With r2SCAN, we obtain for Cu2InGaO4 (space group P-3m1) a density of 6.34 g/cm3 and a formation energy ΔEcp relative to the most competing phases of 67 meV per atom.
With rev-vdW-DF2, we obtain for LiMoOBr2F3 (space group P-1) a density of 3.67 g/cm3 and a formation energy ΔEcp relative to the most competing phases of 47 meV per atom.
With r2SCAN, we obtain for PaNbO5 (space group #62) a density of 6.75 g/cm3, a formation energy ΔEcp relative to the most competing phases of 8 meV per atom and a cohesive energy of the solid of 7.24 eV per atom.
With r2SCAN+rVV10, we obtain for PbHgSe2 (space group #156) a density of 7.97 g/cm3, a formation energy ΔEcp relative to the most competing phases of 55 meV per atom and a cohesive energy of the solid of 2.72 eV per atom.
With r2SCAN, we obtain for Ca2Nb2O7 (calcium pyroniobate) (space group #33) a density of 4.39 g/cm3, a formation energy ΔEcp relative to the most competing phases of 40 meV per atom and a cohesive energy of the solid of 6.52 eV per atom. Experimentally, Ca2Nb2O7 (phase not stated) has a density of 4.496 g/cm³ (from XRD lattice parameters).
With r2SCAN+rVV10, we obtain for Mg2GeSiAs4 (space group #82) a density of 3.92 g/cm3, a formation energy ΔEcp relative to the most competing phases of 6 meV per atom and a cohesive energy of the solid of 3.47 eV per atom.
Calculations on LiScSe2 (space group #141) (no spin) with r2SCAN yield a density of 4.26 g/cm3 and a cohesive energy of the solid of 4.46 eV per atom.
Calculations on BiTaS2 (space group #194) with rev-vdW-DF2 yield a density of 8.93 g/cm3, a formation energy ΔEcp relative to the most competing phases of 136 meV per atom and a DOS at EF of 0.60 per eV per atom.
With r2SCAN+U, we obtain for LiCr(TeO3)2 (space group P3) a density of 4.95 g/cm3 and a formation energy ΔEcp relative to the most competing phases of 19 meV per atom.
Calculations on CaAl4O7 (space group C2/c) with r2SCAN yield a density of 2.90 g/cm3, a formation energy ΔEcp relative to the most competing phases of 2 meV per atom and a cohesive energy of the solid of 6.34 eV per atom. Experiment gives it a density of 2.91 g/cm³ (monoclinic).
With r2SCAN+rVV10, we obtain for CsBa2I5 (space group #14) a density of 4.82 g/cm3, a formation energy ΔEcp relative to the most competing phases of -18 meV per atom and a cohesive energy of the solid of 3.60 eV per atom. Measurements on it find a density of 4.8 g/cm³.
Calculations on Ni9O10 (space group #2) with r2SCAN+U yield a density of 6.39 g/cm3 and a formation energy ΔEcp relative to the most competing phases of 42 meV per atom.